the reaction Al(C2H5)3* → Al(C2H5)2* + C2H5* on Al/Co-terminated CoAl(110) precovered with 2.2 CH2CHCH2 per nm², 0.91 nm² cell by rev-vdW-DF2 (remark: this method missed its lab check on clean surfaces' barriers; an adsorbed state may be short-lived; no saddle, as the path falls straight to the products) -> E_max(proposed path) − E(adsorbed reactant) 0.11 eV
fragmentation SiH₃SiH₂SiH₂(a) → SiH₂SiH₂(a) + SiH₃(a) on (210)-oriented HfSi with silicon termination (axis convention b < c < a) by rev-vdW-DF2 (remark: this method missed its lab check; an adsorbate has partly split; no saddle was found on the path) -> E_max(proposed path) − E(adsorbed reactant) 0.39 eV
Al(CH₃)F* → AlF* + CH₃* on Rh(100) by r²SCAN+rVV10//rev-vdW-DF2 (remark: the same calculation in rev-vdW-DF2 missed its lab check; no saddle was found on the path) -> E_max(proposed path) − E(adsorbed reactant) 0.00 eV
splitting of Al(CH₃)₃* into Al(CH₃)₂* and CH₃* on the aluminum-terminated (110) face of Al₃Ti already carrying 17.9 adsorbed titanium atoms per square nanometer, A = 1.4 nm² by optB88-vdW//rev-vdW-DF2 (remark: the same calculation in rev-vdW-DF2 missed its lab check on clean surfaces' barriers; the surface itself rearranges; the program warned about an electronic state; an adsorbed state may be short-lived; it may split as it lands; no saddle was found on the path) -> E_max(proposed path) − E(adsorbed reactant) 0.10 eV
reaction IrCl(CO)3* → IrCl(CO)2* + CO* on Si-terminated IrSi(011) (axes b < a < c) precovered with 7.6 I per nm², A = 1.57 nm² by r²SCAN+rVV10//rev-vdW-DF2 (remark: the same calculation in rev-vdW-DF2 missed its lab check on clean surfaces' barriers; no saddle was found on the path) -> E_max(proposed path) − E(adsorbed reactant) 0.77 eV, apparent activation energy along the proposed path, relative to the reactant in the gas phase 0.06 eV
reaction Cu(acac)2* → Cu(acac)* + acac* on Al/Cu-terminated θ-CuAl2(101), acac: acetylacetonate by RPBE//rev-vdW-DF2 (remark: it probably has a faster way to split; no saddle was found on the path; further bonds break past the saddle) -> E_max(proposed path) − E(adsorbed reactant) 0.00 eV, apparent activation energy along the proposed path, relative to the reactant in the gas phase -2.16 eV
reaction AlH3(N(CH3)3)* → AlH3* + N(CH3)3* on Al-terminated γ-TiAl(110) precovered with 6.6 I per nm², A = 1.37 nm² by r²SCAN+rVV10//rev-vdW-DF2 (remark: the same calculation in rev-vdW-DF2 missed its lab check on clean surfaces' barriers; the layer rearranges into a higher form than its reference, and a lower one may exist; it may split as it lands; the surface itself rearranges; may include a further rebuilding of the surface; no saddle, and the path may rise further; the slab's lower magnetic state isn't used) -> E_max(proposed path) − E(adsorbed reactant) 1.21 eV
reaction Co(iPr-amd)2* → Co(iPr-amd)* + iPr-amd* on Co/Si-terminated CoSi(100) precovered with 5.1 Cl per nm², 1.56 nm² cell, iPr-amd: N,N'-diisopropylacetamidinate by RPBE//rev-vdW-DF2 (remark: includes a transfer of charge that depends on the cell, and is probably overstated; the surface itself rearranges; the layer rearranges into a higher form than its reference, and a lower one may exist; a lower path may have been missed; no saddle was found on the path; may be bound too weakly, as this method favours another spin) -> E_max(proposed path) − E(adsorbed reactant) 5.18 eV
Si₂Cl₆* dissociation to 2 SiCl₃* on the Si termination of NbSi₂(101̄2), precovered with 13.7 F per nm², A = 1.53 nm² by r²SCAN+rVV10//rev-vdW-DF2 (remark: the same calculation in rev-vdW-DF2 missed its lab check on clean surfaces' barriers; the surface itself rearranges; the barrier may be too high, as the path starts above the reactants' lowest state; the layer rearranges into a higher form than its reference, and a lower one may exist; may include a further rebuilding of the surface; no saddle, and the path may rise further) -> E_max(proposed path) − E(adsorbed reactant) 3.52 eV
H₂* splitting into 2 H* on Ru(101̄5) precovered with 1.8 dmbd per nm², 1.69 nm² cell, dmbd: 2,3-dimethylbutadiene by r²SCAN+rVV10//rev-vdW-DF2 (remark: the same calculation in rev-vdW-DF2 missed its lab check on clean surfaces' barriers; an adsorbed state may be short-lived; it may split as it lands; no saddle was found on the path) -> E_max(proposed path) − E(adsorbed reactant) 0.00 eV